DFT results

1. Ti2AgAu (space group Pmm2), 1 + 1 superlattice: MS2 DOS near E_F (about ±0.4 eV) 0.797 states/eV per atom, spin polarisation near the Fermi level 15.93 %, maximum local spin moment 0.968 μB
2. LuScSe2 (space group P-6m2), 2/2 SL: SCAN DOS near E_F (about ±0.4 eV) 0.429 states/eV per atom
3. Ir3PtNi2 (space group P3m1): TASK DOS near E_F (about ±0.4 eV) 1.254 states/eV per atom, spin polarisation near the Fermi level -32.30 %, maximum local spin moment 0.924 μB
4. MnCr (space group P4/mmm), 3/3 SL: r2SCAN (remark: doubtful) DOS near E_F (about ±0.4 eV) 0.620 states/eV per atom, spin polarisation near the Fermi level -29.54 %, maximum local spin moment 3.632 μB
5. W2RhCo (space group P4/mmm): BEEF-vdW DOS near E_F (about ±0.4 eV) 0.723 states/eV per atom
6. Al2PBi (space group R-3m): r²SCAN+D4 DOS near E_F (about ±0.4 eV) 0.364 states/eV per atom
7. MoAl5 (space group P6322): mBEEF DOS near E_F (about ±0.4 eV) 0.185 states/eV per atom
8. Ir2GaSn (space group P-6m2): PBEsol DOS near E_F (about ±0.4 eV) 0.479 states/eV per atom
9. MoMnFeGa (space group F-43m): HSE06 DOS near E_F (about ±0.4 eV) 0.140 states/eV per atom
10. W2RuAg (space group P4/mmm): PBEsol DOS near E_F (about ±0.4 eV) 0.647 states/eV per atom
11. SrMg2Au (space group Cmcm): PBEsol DOS near E_F (about ±0.4 eV) 0.539 states/eV per atom
12. BaCu3Si (space group P4/nmm): MS-PBEl DOS near E_F (about ±0.4 eV) 0.470 states/eV per atom
13. Hf2CrCd (space group P4/mmm): PBEsol DOS near E_F (about ±0.4 eV) 0.984 states/eV per atom, Hill-averaged shear modulus G_H 45.65 GPa, E_VRH 121.9 GPa, c11 208.1 GPa, c12 84.49 GPa, c13 102.7 GPa
14. Ta2WAl (space group P4/mmm): r2SCAN DOS near E_F (about ±0.4 eV) 0.509 states/eV per atom
15. Ti4CrWAl2Ga2 (space group Pm), 4/4 SL: r2SCAN DOS near E_F (about ±0.4 eV) 0.604 states/eV per atom, spin polarisation near the Fermi level -16.82 %
16. CuAuS2F2 (space group P2/m), 1/1 SL: HSE06+D3(BJ) DOS near E_F (about ±0.4 eV) 0.369 states/eV per atom
17. Co2HfSiGe (space group P4/mmm), 2 + 2 superlattice: r2SCAN DOS near E_F (about ±0.4 eV) 0.540 states/eV per atom
18. YAgGe (space group P63/mmc): LDA DOS near E_F (about ±0.4 eV) 0.384 states/eV per atom
19. ordered Ta0.5Nb0.5Ir3 (space group P-6m2), 1/1 SL: r2SCAN DOS near E_F (about ±0.4 eV) 0.371 states/eV per atom
20. ordered Ta0.5Nb0.5Co2 (space group F-43m), 1/1 SL: r2SCAN DOS near E_F (about ±0.4 eV) 1.388 states/eV per atom
21. Zr6Si2BC (space group Amm2), 2 + 2 superlattice: r2SCAN DOS near E_F (about ±0.4 eV) 0.643 states/eV per atom
22. CoNi3Se4 (space group P-43m): PBEsol DOS near E_F (about ±0.4 eV) 0.841 states/eV per atom, spin polarisation near the Fermi level 8.93 %, maximum local spin moment 1.014 μB, MAE (positive for easy axis) 0.000 meV per atom, K_MCA (> 0 for an easy axis) 0.000 MJ/m³, orbital magnetic moment μ_L of the most magnetic species 0.037 μB
23. MgCdTeSe (space group P4mm), 4/4 SL: HSE06 DOS near E_F (about ±0.4 eV) 0.077 states/eV per atom
24. La2FeRuGe2 (space group P-4m2), 1/1 SL: r²SCAN+rVV10 DOS near E_F (about ±0.4 eV) 0.749 states/eV per atom